Crystal & Symmetry & Theory & Calculated E$_{gap}$ [eV] \\
\hline
triclinic ordered LaSe$_{1.75}$S$_{0.25}$ & P1, No. 1 & HSE06 & 0.7 \\